First-principles data

[MS2] FePt2Ni in P4/mmm: net magnetic moment μ = 1.25 μB per atom
[HSEsol] ScBi2FeO6 in R3 (remark: not the ground state; doubtful: the step to a band edge, which was taken from another method's bands, may not hold here): calculated E_g = 3.43 eV
[r2SCAN] Ag2NiFeF7 in Imma: largest on-site spin moment = 4.260 μB
[r2SCAN] indium metal (In) in I4_1/amd: calculated density = 6.955 g/cm³, mean distance to the closest neighbouring atom = 3.061 angstrom, unit-cell parameter a = 5.920 angstrom, c = 3.129 angstrom, average In-site bond length (6 nearest neighbors) = 3.084 angstrom; vs experimental value: In (A6, I4/mmm): density = 7.31 g/cm³ (298 K)
[MACE-MPA-0 (machine-learned potential)] CuZn5O6 in P31m: heat of formation = -1.37 eV per atom
[rVV10] GeSb2S4 in R-3m, +0.5% biaxial strain in the (0001) plane: average DOS within approximately ±0.2 eV of the Fermi level = 0.442 states/eV per atom, strain energy per atom = 0.389 meV per atom, mean in-plane stress (negative in compression) = 0.538 GPa
[PBE+D3(BJ)] HfPtS4 in P2/m: V/N = 19.7 Å³/atom
[r2SCAN] niobium monohydride (NbH) in I4/mmm, (001) in-plane biaxial strain of +0.75%: unit-cell parameter a = 3.232 angstrom, c = 3.886 angstrom, calculated density = 7.685 g/cm³, mean distance to the closest neighbouring atom = 1.943 angstrom, minimum first-shell coordination distance d_min of H = 1.943 angstrom, longest center-to-vertex distance in the H coordination polyhedron = 1.943 angstrom; vs experimental value: unstrained NbH (phase not stated): density = 7.6 g/cm³
[PET-OMat-S (machine-learned potential)] CoNiC2O6 in R-3, -1.6% biaxial strain in the (10-10) plane: V/N = 9.3 Å³/atom
[PET-OMAD-S (machine-learned potential)] HfWN2 in P-6m2 (remark: without LO-TO splitting): highest optical phonon frequency at Γ = 583 cm^-1
[PET-OMat-S (machine-learned potential)] TiCoSi in P-62m, (11-20) in-plane biaxial strain of -2.4%: V/N = 12.6 Å³/atom
[r2SCAN] TaMoSe2Te2 in P3m1, (0001) in-plane biaxial strain of -1.2%: average DOS within approximately ±0.2 eV of the Fermi level = 0.487 states/eV per atom
[GFN1-xTB (tight binding)] ordered W0.75Mo0.25S0.25Se1.75 in P3m1, (0001) in-plane biaxial strain of +1%: hole conductivity effective mass (directional harmonic mean) = 0.804 mₑ, strain energy per atom = 2.213 meV per atom, mean in-plane stress (negative in compression) = 1.857 GPa
[GFN1-xTB (tight binding)] ordered Mo0.5W0.5S2 in P-6m2, (0001) in-plane biaxial strain of -1% (remark: doubtful: it relaxed to a cell whose proportions differ from the given one's by over 8%): V/N = 17.0 Å³/atom
[PBE] Ag7Cu5Sn3Sb in Pmm2, under +2.25% shear between [001] and [010]: mean distance to the closest neighbouring atom = 2.808 angstrom, minimum first-shell coordination distance d_min of Ag = 2.732 angstrom, longest center-to-vertex distance in the Ag coordination polyhedron = 3.457 angstrom
[PBEsol] V2MoRu in Fm-3m, pressure: 3 GPa: lowest optical phonon frequency at Γ (imaginary shown as negative) = 207.1 cm^-1
[r2SCAN] Hf5Nb2N7 in C2/m: heat of formation = -1.69 eV per atom
[HSE06@PBE] Ag6Cl5I in Cmmm: calculated smallest valence-to-conduction band gap at the same k-point = 3.914 eV
[LDA] Sn3GeSi2N8 in Pm, +1.5% biaxial strain in the (100) plane, other dimensions held: calculated smallest valence-to-conduction band gap at the same k-point = 1.313 eV
[rVV10] h-BN in P63/mmc, -1.2% biaxial strain in the (0001) plane: unit-cell parameter a = 2.489 angstrom, c = 6.642 angstrom, calculated density = 2.313 g/cm³, mean distance to the closest neighbouring atom = 1.437 angstrom, minimum first-shell coordination distance d_min of B = 1.437 angstrom, longest center-to-vertex distance in the B coordination polyhedron = 1.437 angstrom; vs experimental value: unstrained BN (hexagonal, graphite-like (B12), P63/mmc): a = 2.51, c = 6.69 Å; unstrained BN (layered, graphite-like, P63/mmc): density = 2.25 g/cm³
[PBEsol] rhombohedral BiAlO3, (0001) in-plane biaxial strain of -3%: V/N = 10.6 Å³/atom
[PBEsol] YGa2AlO6 in Cm (remark: without LO-TO splitting): highest optical phonon frequency at Γ = 721 cm^-1
[PET-OMAD-S (machine-learned potential)] wurtzite SiGe in P63mc, -2.4% uniaxial strain along [11-20]: lowest optical phonon frequency at Γ (imaginary shown as negative) = 67.16 cm^-1
[PBEsol] cubic SrVO3: average DOS within approximately ±0.2 eV of the Fermi level = 0.315 states/eV per atom
[PET-OMAD-S (machine-learned potential)] SnGe in C2/m (remark: without LO-TO splitting): highest optical phonon frequency at Γ = 159 cm^-1
[PBEsol] Ru2RhPt in P3m1: V/N = 13.8 Å³/atom
[PET-OMAD-S (machine-learned potential)] ordered Hf0.5Zr0.5VSiGe in Pmm2, [001] axis strained uniaxially by -1.5%: V/N = 15.8 Å³/atom
[PBEsol] BiPd in Cmc2_1, (100) in-plane biaxial strain of -1.6%: longest center-to-vertex distance in the Bi coordination polyhedron = 3.151 angstrom, ε_zz (z normal to the (100) plane) = 2.392 %
[HSE06] RbAgO in P4/nmm, cell parameters taken from RbKO: calculated E_g = 1.52 eV
[optB86b-vdW] PtNi2 in Immm, -3% uniaxial strain along [100], other dimensions held: average DOS within approximately ±0.2 eV of the Fermi level = 1.503 states/eV per atom, mean carrier speed at the Fermi energy = 2.716 10⁵ m/s, electron spin polarization in an energy window around E_F = -64.54 %, largest on-site spin moment = 0.651 μB
[r²SCAN+rVV10] B2NP in P-6m2, pressure: 6 GPa: unit-cell parameter a = 2.886 angstrom, c = 6.398 angstrom, calculated density = 2.396 g/cm³, mean distance to the closest neighbouring atom = 1.667 angstrom, minimum first-shell coordination distance d_min of N = 1.667 angstrom, longest center-to-vertex distance in the N coordination polyhedron = 1.667 angstrom
[r2SCAN] HfPtS2Se2, nanosheet: mean distance to the closest neighbouring atom = 2.466 angstrom, thickness between the outermost atoms = 3.126 angstrom, unit-cell parameter a = 3.656 angstrom, unit-cell parameter b = 6.089 angstrom, average Hf-site bond length (6 nearest neighbors) = 2.603 angstrom